Relaxed structures from a DFT study of these cases:
- a Si dangling bond (backed by three N) with added CH3 near the interface of Si3N4 on the polar faces of GaN
- a Si dangling bond (backed by three N) near the interface of Si3N4 on the polar faces of GaN

They can include metastable forms and reference structures, such as a clean host or a free molecule. Learned potentials proposed many of the starting structures, and made any amorphous part.

A periodic cell (CGa75H23N146Si50), relaxed in r2SCAN:
295
Lattice="11.4786 0 0 -0.4415 11.4701 0 -0.2932 -0.2245 23.9293" pbc="T T T"
H 5.339 8.203 0.035
H 7.288 10.249 0.037
N 10.167 1.233 0.447
N 0.042 6.628 0.542
N 9.183 4.407 0.689
N 6.997 1.96 0.804
N 3.842 2.704 0.841
N 0.768 3.568 0.833
N 6.135 4.97 0.8
N 10.547 9.633 0.793
N 4.308 11.081 0.782
N 1.692 0.428 0.851
N 3.077 5.782 0.926
N 8.307 7.359 0.947
N 2.181 8.856 0.858
N 5.288 8.115 1.046
N 7.436 10.4 1.024
Ga 8.742 2.498 1.255
Ga 9.246 10.977 1.326
Ga 6.537 0.263 1.444
Ga 0.41 1.68 1.36
Ga 5.696 3.159 1.426
Ga 10.955 4.873 1.419
Ga 1.787 7.03 1.387
Ga 10.143 7.836 1.355
Ga 0.847 10.181 1.4
Ga 3.381 0.895 1.462
Ga 2.59 4.079 1.473
Ga 7.851 5.559 1.474
Ga 4.776 6.263 1.5
Ga 7.035 8.629 1.633
Ga 3.915 9.358 1.554
N 0.362 1.743 3.339
N 8.801 2.505 3.275
N 10.973 4.833 3.341
N 10.113 7.846 3.319
N 9.228 10.941 3.307
N 6.539 0.193 3.404
N 3.48 0.947 3.413
N 5.658 3.257 3.384
N 2.575 3.999 3.418
N 7.881 5.551 3.395
N 4.824 6.315 3.445
N 1.696 7.093 3.371
N 0.818 10.124 3.373
N 7.023 8.618 3.524
N 3.907 9.373 3.463
Ga 1.686 0.452 3.995
Ga 10.099 1.24 3.998
Ga 7.018 1.992 3.966
Ga 3.904 2.733 4.04
Ga 0.807 3.509 4.004
Ga 9.218 4.266 3.989
Ga 6.115 5.021 4.046
Ga 3.023 5.803 4.002
Ga -0.048 6.601 4.027
Ga 8.367 7.33 4.044
Ga 2.119 8.864 4.048
Ga 10.535 9.647 3.986
Ga 7.467 10.439 4.032
Ga 5.237 8.092 4.09
Ga 4.351 11.167 4.079
N 7.012 1.987 5.938
N 9.22 4.274 5.94
N 10.532 9.648 5.945
N 1.691 0.459 5.968
N 10.098 1.225 5.961
N 3.905 2.744 5.989
N 0.812 3.511 5.959
N 6.122 5.029 5.982
N 3.023 5.804 5.964
N -0.063 6.582 5.972
N 8.352 7.342 5.98
N 5.231 8.098 6.018
N 2.13 8.877 5.991
N 7.46 10.421 5.979
N 4.348 11.165 6.018
Ga 6.564 0.213 6.615
Ga 3.447 0.968 6.633
Ga 0.384 1.733 6.631
Ga 8.768 2.492 6.592
Ga 5.678 3.24 6.603
Ga 2.579 4.023 6.61
Ga 10.984 4.788 6.598
Ga 7.892 5.55 6.578
Ga 4.787 6.298 6.611
Ga 1.714 7.085 6.606
Ga 10.11 7.879 6.615
Ga 7.012 8.627 6.59
Ga 3.896 9.374 6.626
Ga 0.81 10.155 6.633
Ga 9.223 10.914 6.621
N 8.762 2.497 8.543
N 10.995 4.79 8.549
N 7.884 5.565 8.512
N 1.719 7.089 8.545
N 7.001 8.629 8.531
N 6.55 0.196 8.573
N 3.446 0.968 8.585
N 0.392 1.729 8.603
N 5.67 3.236 8.552
N 2.579 4.018 8.566
N 4.791 6.288 8.556
N 10.114 7.907 8.561
N 3.894 9.359 8.562
N 0.819 10.152 8.601
N 9.219 10.911 8.579
Ga 9.209 4.3 9.135
Ga -0.051 6.601 9.145
Ga 8.339 7.355 9.127
Ga 5.237 8.084 9.145
Ga 10.089 1.229 9.202
Ga 6.997 1.981 9.196
Ga 3.9 2.751 9.223
Ga 0.835 3.514 9.248
Ga 6.131 5.017 9.162
Ga 3.015 5.801 9.203
Ga 2.135 8.861 9.229
Ga 7.448 10.399 9.194
Ga 4.319 11.143 9.182
Ga 1.709 0.445 9.292
Ga 10.549 9.682 9.293
N 8.347 7.377 11.04
N 10.065 1.244 11.14
N 9.2 4.34 11.056
N 6.144 4.985 11.111
N 3.006 5.802 11.146
N -0.058 6.634 11.062
N 5.247 8.048 11.079
N 4.277 11.095 11.116
N 6.996 1.962 11.16
N 3.898 2.757 11.175
N 0.827 3.526 11.243
N 2.147 8.833 11.183
N 7.433 10.395 11.16
N 1.72 0.431 11.274
N 10.556 9.745 11.322
Ga 6.478 0.156 11.712
Ga 8.776 2.565 11.701
Ga 10.961 4.867 11.657
Ga 7.872 5.623 11.717
Ga 4.798 6.252 11.703
Ga 10.094 7.899 11.732
Ga 7 8.588 11.702
Ga 5.67 3.219 11.776
Ga 1.676 7.05 11.816
Ga 3.933 9.284 11.751
Ga 3.493 0.966 11.867
Ga 0.351 1.712 11.858
Ga 2.603 4.052 11.92
Ga 9.128 11.002 11.873
Ga 0.93 10.105 12.012
H 3.78 1.126 13.45
H 0.202 1.514 13.394
N 6.099 -0.011 13.54
N 8.947 2.95 13.551
N 10.792 5.199 13.587
N 8.081 5.774 13.633
N 5.009 6.099 13.597
N 9.998 7.819 13.627
N 6.985 8.279 13.589
N 1.4 7.123 13.735
N 4.059 8.679 13.738
N 2.947 4.268 13.791
N 9.024 -0.008 13.93
N 5.577 3.131 13.857
H -0.017 4.533 14.006
N 1.564 9.813 13.952
H 6.548 3.38 14.086
Si 9.149 4.571 14.083
Si 8.402 7.417 14.144
H 4.264 9.615 14.123
Si 5.497 7.606 14.187
Si 4.554 4.641 14.345
Si -0.219 6.835 14.262
H 0.433 2.647 14.444
Si 2.381 8.334 14.471
H 9.319 10.963 14.482
Si 5.586 1.322 14.562
Si 6.956 11.173 14.609
Si 8.83 1.712 14.709
N 0.542 3.386 15.144
Si 0.886 10.591 15.245
N 7.248 1.371 15.268
Si 2.166 3.89 15.254
N 1.513 0.798 15.495
N 9.199 4.323 15.749
N 10.662 10.637 15.674
N 3.361 2.724 15.836
N 8.471 7.856 15.848
N 4.652 0.45 15.894
N 10.088 1.828 15.91
N 5.698 7.644 15.897
N 6.586 10.172 15.914
N -0.392 6.784 16.01
N 4.707 4.816 16.074
Si 10.607 3.45 16.171
N 2.797 8.037 16.155
Si -0.108 0.798 16.276
Si 3.015 1.163 16.269
H 9.043 5.113 16.362
N 1.941 5.244 16.376
Si 7.043 8.59 16.426
Si 9.803 7.58 16.895
Si 4.37 7.924 16.876
N 1.284 10.022 16.886
Si 5.27 10.86 16.907
Si 4.534 3.326 16.97
H 6.422 2.055 17.061
Si 0.494 5.743 17.143
Si 3.436 5.373 17.174
Si -0.366 10.192 17.295
N 4.245 9.571 17.507
N 11.072 4.2 17.61
Si 2.509 9.161 17.588
N 5.693 2.352 17.714
H 6.81 6.042 17.831
N 2.589 1.335 17.917
N 10.302 8.909 17.938
N -0.143 0.311 17.999
N 9.393 6.427 18.084
N 4.054 6.681 18.055
N 7.114 8.779 18.132
N 6.855 0.118 18.163
N 3.483 3.987 18.179
H 2.045 0.593 18.331
N 0.596 6.742 18.575
H 8.73 2.132 18.679
Si 7.923 5.983 18.792
Si 2.673 2.712 18.926
Si 7.383 10.367 18.87
Si 10.059 3.879 19.049
Si 5.912 1.268 19.147
N 9.644 2.199 19.119
N 8.356 4.423 19.343
N 2.101 8.839 19.319
Si 10.367 0.68 19.417
Si 10.564 6.503 19.368
N 8.986 10.67 19.502
Si 10.111 9.288 19.641
Si 6.515 8.136 19.676
Si 4.288 6.264 19.752
N 4.979 -0.085 19.942
Si 1.604 7.256 19.921
N 1.307 3.011 19.964
N 3.829 2.273 20.098
N 5.433 4.857 20.096
N 10.931 4.967 20.071
N 2.563 5.844 20.225
N 7.489 6.864 20.238
N 4.892 7.951 20.151
N 9.897 7.762 20.316
N 6.653 9.754 20.305
N 6.419 2.453 20.374
Si 7.103 4.038 20.431
N 2.141 0.303 20.501
Si 1.128 4.641 20.598
N -0.028 9.875 20.598
Si 1.718 10.046 20.575
Si 4.906 3.339 20.745
Si 3.776 0.718 20.788
Si 4.783 9.722 20.771
N 10.989 0.928 21.136
Si 1.131 1.582 21.053
H -0.385 10.689 21.115
Si 8.691 7.365 21.467
H 0.176 8.22 21.515
N 0.711 7.352 21.55
N 3.138 9.843 21.661
H 4.266 6.127 21.755
Si 7.256 10.083 21.913
N 8.363 0.273 22.154
N 7.33 4.341 22.182
N 0.784 4.819 22.314
H 5.574 7.176 22.335
N 8.195 8.732 22.326
N 4.525 3.568 22.409
N 9.547 6.021 22.362
N 5.525 10.111 22.393
H 7.561 0.814 22.503
N 4.062 0.898 22.471
Si 9.801 1.254 22.5
N 1.67 2.281 22.54
N 10.108 3.032 22.52
Si -0.158 6.228 22.643
C 4.955 6.317 22.561
Si 8.951 4.4 22.84
Si 3.425 2.367 23.048
Si 0.38 3.344 23.039
Si 5.739 4.7 22.976
Si 4.045 10.789 22.953
H 4.199 6.539 23.305
H 10.188 9.396 23.701
H 1.957 8.638 23.766
H 7.948 7.309 23.868

A periodic cell (CGa75H23N146Si50, charge +1, net moment 1 μB), relaxed in r2SCAN:
295
Lattice="11.4786 0 0 -0.4415 11.4701 0 -0.2932 -0.2245 23.9293" pbc="T T T"
H 5.343 8.207 0.029
H 7.286 10.25 0.035
N 10.166 1.235 0.445
N 0.041 6.629 0.54
N 9.183 4.406 0.688
N 1.692 0.43 0.85
N 6.996 1.961 0.799
N 3.84 2.705 0.839
N 0.767 3.568 0.831
N 6.134 4.972 0.798
N 10.546 9.634 0.79
N 4.307 11.083 0.78
N 8.304 7.359 0.945
N 2.183 8.859 0.852
N 3.073 5.783 0.988
N 5.29 8.117 1.04
N 7.435 10.402 1.022
Ga 8.74 2.497 1.257
Ga 9.245 10.978 1.326
Ga 6.538 0.265 1.444
Ga 0.405 1.677 1.361
Ga 5.697 3.158 1.428
Ga 10.951 4.872 1.42
Ga 1.763 7.051 1.395
Ga 10.137 7.84 1.355
Ga 0.844 10.183 1.399
Ga 3.381 0.891 1.465
Ga 2.578 4.048 1.482
Ga 7.854 5.559 1.476
Ga 4.805 6.272 1.505
Ga 7.038 8.633 1.633
Ga 3.917 9.361 1.553
N 0.362 1.742 3.338
N 8.801 2.504 3.273
N 10.972 4.832 3.341
N 10.113 7.845 3.318
N 9.228 10.94 3.305
N 6.538 0.193 3.403
N 3.479 0.947 3.413
N 5.657 3.257 3.383
N 2.575 4.001 3.417
N 7.88 5.55 3.395
N 4.821 6.314 3.442
N 1.698 7.09 3.368
N 0.819 10.123 3.37
N 7.022 8.617 3.522
N 3.907 9.372 3.461
Ga 1.686 0.451 3.996
Ga 10.098 1.238 3.998
Ga 7.019 1.991 3.968
Ga 3.907 2.73 4.043
Ga 0.802 3.507 4.007
Ga 9.216 4.264 3.99
Ga 6.116 5.018 4.048
Ga 3.023 5.803 4.012
Ga -0.052 6.599 4.028
Ga 8.366 7.33 4.044
Ga 2.12 8.868 4.048
Ga 10.534 9.647 3.985
Ga 7.468 10.439 4.032
Ga 5.238 8.095 4.091
Ga 4.352 11.167 4.079
N 7.012 1.986 5.938
N 9.22 4.272 5.94
N 10.532 9.646 5.944
N 1.691 0.457 5.967
N 10.099 1.224 5.96
N 3.904 2.743 5.989
N 0.813 3.509 5.959
N 6.121 5.029 5.982
N 3.023 5.803 5.966
N -0.062 6.58 5.971
N 8.352 7.34 5.979
N 5.231 8.095 6.018
N 2.13 8.873 5.99
N 7.46 10.419 5.978
N 4.348 11.163 6.017
Ga 6.565 0.211 6.614
Ga 3.447 0.965 6.633
Ga 0.383 1.73 6.63
Ga 8.768 2.49 6.591
Ga 5.678 3.239 6.604
Ga 2.578 4.02 6.613
Ga 10.983 4.786 6.598
Ga 7.892 5.549 6.578
Ga 4.788 6.297 6.614
Ga 1.713 7.084 6.609
Ga 10.11 7.878 6.613
Ga 7.012 8.626 6.589
Ga 3.897 9.373 6.625
Ga 0.81 10.153 6.632
Ga 9.223 10.913 6.619
N 8.763 2.495 8.543
N 10.995 4.788 8.549
N 7.884 5.562 8.512
N 1.72 7.085 8.548
N 7.001 8.626 8.53
N 6.551 0.194 8.572
N 3.446 0.966 8.586
N 0.392 1.727 8.603
N 5.669 3.234 8.554
N 2.579 4.015 8.57
N 4.79 6.285 8.559
N 10.114 7.904 8.56
N 3.894 9.356 8.562
N 0.82 10.149 8.601
N 9.22 10.909 8.577
Ga 9.208 4.297 9.133
Ga -0.052 6.598 9.144
Ga 8.339 7.353 9.125
Ga 5.238 8.082 9.143
Ga 10.09 1.226 9.2
Ga 6.999 1.977 9.192
Ga 3.9 2.747 9.22
Ga 0.833 3.511 9.246
Ga 6.132 5.015 9.161
Ga 3.015 5.797 9.204
Ga 2.136 8.858 9.227
Ga 7.45 10.396 9.19
Ga 4.32 11.14 9.179
Ga 1.709 0.442 9.291
Ga 10.549 9.679 9.289
N 8.347 7.374 11.039
N 10.067 1.241 11.14
N 9.2 4.337 11.056
N 6.144 4.983 11.114
N -0.058 6.631 11.062
N 5.247 8.044 11.08
N 4.278 11.091 11.115
N 6.997 1.958 11.16
N 3.9 2.752 11.18
N 0.829 3.524 11.247
N 3.007 5.795 11.155
N 2.147 8.828 11.183
N 7.435 10.391 11.156
N 1.721 0.428 11.277
N 10.557 9.741 11.319
Ga 6.482 0.15 11.705
Ga 8.778 2.562 11.699
Ga 10.959 4.866 11.655
Ga 7.875 5.621 11.714
Ga 4.801 6.25 11.699
Ga 10.093 7.897 11.728
Ga 7.002 8.586 11.698
Ga 3.933 9.28 11.747
Ga 5.676 3.215 11.767
Ga 1.674 7.049 11.812
Ga 3.495 0.956 11.866
Ga 0.35 1.708 11.859
Ga 2.606 4.042 11.903
Ga 9.131 10.998 11.867
Ga 0.927 10.1 12.005
H 3.79 1.124 13.45
H 0.203 1.526 13.398
N 6.109 -0.022 13.535
N 8.942 2.949 13.551
N 10.784 5.198 13.586
N 8.073 5.774 13.634
N 5.001 6.097 13.602
N 9.997 7.816 13.625
N 6.983 8.278 13.588
N 1.407 7.103 13.74
N 4.057 8.674 13.739
N 2.968 4.25 13.811
N 9.033 -0.013 13.927
N 5.585 3.126 13.87
H -0.028 4.531 14.002
N 1.556 9.797 13.952
H 6.561 3.369 14.083
Si 9.141 4.57 14.083
Si 8.401 7.417 14.144
H 4.261 9.612 14.12
Si 5.496 7.611 14.188
Si -0.224 6.83 14.262
H 0.436 2.66 14.444
Si 4.59 4.637 14.36
Si 2.382 8.327 14.474
H 9.33 10.96 14.477
Si 5.609 1.311 14.552
Si 6.967 11.162 14.604
Si 8.836 1.705 14.704
N 0.536 3.399 15.147
Si 0.886 10.586 15.243
N 7.256 1.361 15.266
Si 2.144 3.918 15.281
N 1.519 0.797 15.485
N 10.664 10.64 15.674
N 9.191 4.325 15.751
N 8.471 7.857 15.848
N 4.655 0.471 15.884
N 10.092 1.831 15.907
N 3.334 2.756 15.858
N 5.698 7.644 15.897
N 6.586 10.17 15.914
N -0.393 6.786 16.011
N 4.723 4.819 16.084
Si 10.598 3.455 16.176
N 2.799 8.036 16.158
Si -0.106 0.8 16.273
Si 3.018 1.163 16.253
H 9.034 5.117 16.36
N 1.944 5.263 16.388
Si 7.043 8.589 16.428
Si 9.802 7.583 16.896
Si 4.374 7.933 16.878
N 1.285 10.025 16.884
Si 5.276 10.868 16.905
Si 4.556 3.338 16.981
H 6.433 2.055 17.061
Si 3.444 5.386 17.18
Si 0.486 5.753 17.15
Si -0.365 10.194 17.295
N 4.243 9.582 17.5
N 11.072 4.205 17.611
Si 2.508 9.166 17.589
N 5.702 2.352 17.713
H 6.811 6.04 17.832
N 2.595 1.342 17.904
N 10.303 8.912 17.938
N -0.135 0.316 17.998
N 9.395 6.43 18.087
N 4.063 6.689 18.06
N 7.112 8.78 18.133
N 6.856 0.121 18.162
N 3.489 3.987 18.174
H 2.007 0.614 18.288
N 0.593 6.747 18.58
H 8.733 2.135 18.675
Si 7.924 5.986 18.794
Si 2.675 2.71 18.928
Si 7.385 10.369 18.869
N 9.647 2.202 19.115
Si 10.06 3.881 19.052
Si 5.916 1.266 19.153
N 8.359 4.426 19.346
N 2.104 8.842 19.317
Si 10.369 0.684 19.415
Si 10.562 6.507 19.374
N 8.988 10.674 19.498
Si 10.111 9.292 19.642
Si 6.518 8.14 19.679
Si 4.291 6.275 19.76
N 4.982 -0.083 19.942
Si 1.603 7.261 19.921
N 1.312 3.014 19.962
N 3.836 2.272 20.09
N 5.429 4.861 20.097
N 10.936 4.97 20.074
N 2.564 5.846 20.219
N 7.488 6.864 20.24
N 4.894 7.955 20.156
N 9.895 7.767 20.32
N 6.655 9.758 20.306
N 6.42 2.457 20.375
Si 7.107 4.04 20.433
N 2.143 0.308 20.49
Si 1.133 4.644 20.599
N -0.026 9.878 20.597
Si 1.718 10.051 20.571
Si 4.907 3.339 20.748
Si 3.777 0.716 20.786
Si 4.785 9.726 20.773
N 10.989 0.931 21.133
Si 1.131 1.582 21.051
H -0.384 10.689 21.117
Si 8.689 7.368 21.47
H 0.181 8.225 21.516
N 0.713 7.354 21.55
N 3.137 9.848 21.658
H 4.228 6.107 21.761
Si 7.257 10.087 21.914
N 8.362 0.276 22.153
N 7.326 4.348 22.182
N 0.793 4.824 22.319
H 5.523 7.18 22.336
N 8.192 8.733 22.329
N 4.519 3.569 22.409
N 9.548 6.022 22.361
N 5.524 10.112 22.393
H 7.563 0.814 22.511
N 4.062 0.899 22.467
Si 9.8 1.255 22.5
N 1.669 2.282 22.538
N 10.11 3.036 22.518
Si -0.159 6.231 22.641
C 4.923 6.308 22.562
Si 8.951 4.402 22.841
Si 3.422 2.364 23.047
Si 0.377 3.344 23.036
Si 5.735 4.701 22.975
Si 4.045 10.791 22.953
H 4.166 6.523 23.311
H 10.186 9.397 23.698
H 1.956 8.642 23.76
H 7.945 7.31 23.866

A periodic cell (CGa75H23N146Si50, charge +1, net moment 1 μB), relaxed in r2SCAN:
295
Lattice="11.4786 0 0 -0.4415 11.4701 0 -0.2932 -0.2245 23.9293" pbc="T T T"
H 5.24 8.218 0.016
H 7.255 10.263 0.029
N 10.16 1.229 0.448
N 0.034 6.63 0.547
N 9.185 4.402 0.69
N 6.989 1.955 0.807
N 3.841 2.709 0.843
N 0.767 3.57 0.841
N 6.133 4.942 0.819
N 2.163 8.862 0.85
N 10.531 9.633 0.788
N 4.296 11.086 0.782
N 1.679 0.44 0.909
N 3.065 5.78 0.89
N 8.302 7.356 0.954
N 5.234 8.117 1.027
N 7.417 10.393 1.017
Ga 8.731 2.498 1.26
Ga 9.226 10.972 1.325
Ga 0.378 1.703 1.376
Ga 5.692 3.15 1.449
Ga 10.95 4.877 1.425
Ga 1.781 7.031 1.379
Ga 10.135 7.836 1.367
Ga 0.824 10.163 1.398
Ga 6.531 0.261 1.453
Ga 3.396 0.908 1.471
Ga 2.587 4.081 1.474
Ga 7.85 5.552 1.481
Ga 4.762 6.261 1.457
Ga 7.002 8.619 1.61
Ga 3.888 9.368 1.563
N 0.353 1.742 3.344
N 8.793 2.503 3.276
N 10.966 4.832 3.345
N 10.107 7.846 3.325
N 9.216 10.938 3.304
N 6.529 0.191 3.409
N 3.47 0.949 3.415
N 5.65 3.25 3.398
N 2.569 4.003 3.414
N 7.875 5.547 3.399
N 4.813 6.311 3.417
N 1.692 7.091 3.362
N 0.808 10.127 3.365
N 7.006 8.612 3.504
N 3.893 9.377 3.468
Ga 1.677 0.452 4.001
Ga 10.086 1.236 4.001
Ga 7.013 1.988 3.976
Ga 3.895 2.735 4.047
Ga 0.801 3.513 4.007
Ga 9.211 4.264 3.994
Ga 6.103 5.023 4.04
Ga 3.02 5.806 4.002
Ga -0.053 6.599 4.028
Ga 8.354 7.33 4.039
Ga 2.109 8.862 4.047
Ga 10.522 9.648 3.987
Ga 7.454 10.43 4.027
Ga 5.224 8.085 4.08
Ga 4.343 11.166 4.085
N 7.006 1.984 5.944
N 9.213 4.271 5.943
N 10.525 9.647 5.943
N 1.683 0.456 5.968
N 10.091 1.222 5.962
N 3.896 2.741 5.993
N 0.806 3.508 5.96
N 6.112 5.029 5.979
N 3.016 5.803 5.962
N -0.069 6.58 5.972
N 8.342 7.341 5.975
N 5.221 8.094 6.011
N 2.119 8.874 5.989
N 7.451 10.415 5.974
N 4.339 11.164 6.021
Ga 6.558 0.208 6.615
Ga 3.439 0.965 6.636
Ga 0.376 1.73 6.631
Ga 8.761 2.49 6.595
Ga 5.671 3.24 6.602
Ga 2.571 4.022 6.612
Ga 10.976 4.786 6.599
Ga 7.883 5.549 6.575
Ga 4.78 6.296 6.611
Ga 1.707 7.082 6.607
Ga 10.101 7.876 6.61
Ga 7.002 8.623 6.586
Ga 3.889 9.37 6.622
Ga 0.801 10.152 6.634
Ga 9.213 10.911 6.619
N 8.757 2.494 8.546
N 10.989 4.787 8.55
N 7.877 5.562 8.51
N 1.714 7.085 8.547
N 6.993 8.624 8.528
N 6.544 0.192 8.573
N 3.439 0.965 8.588
N 0.385 1.725 8.604
N 5.663 3.233 8.554
N 2.572 4.015 8.57
N 4.783 6.285 8.558
N 10.107 7.903 8.558
N 3.887 9.355 8.56
N 0.813 10.149 8.602
N 9.213 10.908 8.576
Ga 9.201 4.297 9.132
Ga -0.059 6.598 9.142
Ga 8.332 7.352 9.123
Ga 5.23 8.081 9.142
Ga 10.083 1.225 9.201
Ga 6.992 1.976 9.192
Ga 3.894 2.747 9.22
Ga 0.826 3.511 9.246
Ga 6.126 5.015 9.16
Ga 3.009 5.797 9.203
Ga 2.129 8.858 9.226
Ga 7.442 10.394 9.19
Ga 4.313 11.139 9.179
Ga 1.701 0.442 9.293
Ga 10.542 9.678 9.288
N 8.341 7.374 11.038
N 10.061 1.24 11.141
N 9.194 4.337 11.056
N 6.138 4.982 11.114
N -0.064 6.631 11.061
N 5.241 8.043 11.08
N 4.272 11.09 11.115
N 6.992 1.958 11.16
N 3.894 2.751 11.18
N 0.823 3.523 11.248
N 3.001 5.795 11.156
N 2.141 8.828 11.183
N 7.429 10.39 11.157
N 1.715 0.427 11.277
N 10.55 9.74 11.319
Ga 6.475 0.15 11.704
Ga 8.772 2.561 11.699
Ga 10.953 4.866 11.654
Ga 7.87 5.621 11.714
Ga 4.795 6.249 11.699
Ga 10.087 7.896 11.728
Ga 6.995 8.585 11.698
Ga 3.927 9.279 11.747
Ga 5.67 3.215 11.767
Ga 1.668 7.049 11.811
Ga 3.489 0.955 11.866
Ga 0.344 1.707 11.86
Ga 2.6 4.041 11.902
Ga 9.125 10.996 11.867
Ga 0.921 10.1 12.006
H 3.781 1.123 13.449
H 0.198 1.523 13.398
N 6.104 -0.018 13.535
N 8.938 2.948 13.552
N 10.78 5.198 13.585
N 8.067 5.772 13.634
N 4.995 6.096 13.603
N 9.993 7.815 13.625
N 6.977 8.276 13.588
N 1.403 7.103 13.739
N 4.052 8.673 13.739
N 2.965 4.249 13.811
N 9.028 -0.013 13.928
N 5.581 3.127 13.871
H -0.033 4.53 14.001
N 1.551 9.796 13.953
H 6.557 3.368 14.085
Si 9.138 4.569 14.083
Si 8.396 7.415 14.144
H 4.256 9.611 14.121
Si 5.49 7.61 14.19
Si -0.228 6.83 14.262
H 0.433 2.658 14.442
Si 4.587 4.636 14.363
Si 2.378 8.327 14.475
H 9.325 10.959 14.478
Si 5.604 1.312 14.554
Si 6.962 11.163 14.602
Si 8.833 1.705 14.705
N 0.532 3.399 15.144
Si 0.884 10.587 15.245
N 7.252 1.362 15.267
Si 2.139 3.918 15.281
N 1.516 0.797 15.49
N 10.662 10.64 15.675
N 9.19 4.326 15.752
N 8.467 7.856 15.848
N 4.649 0.469 15.885
N 10.088 1.831 15.91
N 3.328 2.757 15.858
N 5.692 7.642 15.899
N 6.579 10.169 15.909
N -0.394 6.787 16.011
N 4.718 4.82 16.087
Si 10.597 3.456 16.175
N 2.795 8.036 16.159
Si -0.11 0.799 16.276
Si 3.014 1.164 16.258
H 9.034 5.118 16.361
N 1.941 5.264 16.383
Si 7.038 8.589 16.424
Si 9.799 7.583 16.895
Si 4.368 7.93 16.881
N 1.284 10.025 16.886
Si 5.27 10.865 16.903
Si 4.545 3.339 16.985
H 6.42 2.055 17.055
Si 3.437 5.389 17.182
Si 0.487 5.754 17.15
Si -0.367 10.193 17.296
N 4.239 9.581 17.502
N 11.075 4.203 17.61
Si 2.504 9.164 17.594
N 5.689 2.349 17.711
H 6.813 6.037 17.824
N 2.595 1.346 17.912
N 10.301 8.911 17.937
N -0.137 0.315 18
N 9.397 6.427 18.083
N 4.051 6.69 18.066
N 7.106 8.784 18.128
N 6.854 0.12 18.157
N 3.476 3.99 18.177
H 2.009 0.616 18.294
H 8.751 2.13 18.648
N 0.602 6.742 18.584
Si 7.924 5.98 18.787
Si 2.665 2.716 18.936
Si 7.384 10.37 18.868
Si 5.913 1.261 19.145
N 9.648 2.199 19.121
Si 10.065 3.879 19.053
N 8.359 4.419 19.336
N 2.103 8.844 19.324
Si 10.37 0.681 19.419
Si 10.565 6.505 19.369
N 8.987 10.672 19.498
Si 10.113 9.292 19.641
Si 6.512 8.145 19.669
Si 4.271 6.271 19.771
N 4.975 -0.075 19.94
Si 1.603 7.263 19.935
N 1.298 3.017 19.969
N 3.813 2.293 20.115
N 5.421 4.872 20.099
N 10.932 4.971 20.076
N 7.501 6.878 20.222
N 4.887 7.955 20.161
N 2.57 5.856 20.256
N 9.906 7.765 20.315
N 6.65 9.761 20.304
N 6.402 2.451 20.361
Si 7.127 4.006 20.434
N 2.144 0.313 20.5
Si 1.125 4.647 20.612
N -0.025 9.882 20.595
Si 1.72 10.055 20.574
Si 4.9 3.361 20.748
Si 3.778 0.731 20.791
Si 4.785 9.729 20.779
N 10.991 0.928 21.138
Si 1.131 1.586 21.058
H -0.386 10.692 21.115
Si 8.7 7.375 21.465
H 0.171 8.225 21.522
H 5.887 6.567 21.569
N 0.709 7.359 21.56
N 3.139 9.858 21.665
Si 7.264 10.092 21.909
N 8.363 0.283 22.15
N 7.375 4.252 22.178
N 0.783 4.823 22.324
N 8.22 8.752 22.315
N 4.532 3.608 22.415
N 9.545 6.021 22.362
N 5.53 10.123 22.394
H 7.562 0.823 22.502
N 4.074 0.916 22.472
Si 9.804 1.254 22.502
N 1.676 2.279 22.55
N 10.133 3.027 22.526
C 5.524 6.407 22.559
H 4.476 6.705 22.615
Si -0.161 6.233 22.651
Si 8.974 4.385 22.839
Si 3.44 2.387 23.05
Si 0.385 3.345 23.047
Si 5.806 4.664 22.997
Si 4.052 10.803 22.955
H 6.146 7.053 23.164
H 10.157 9.384 23.696
H 1.948 8.642 23.758
H 7.98 7.289 23.873
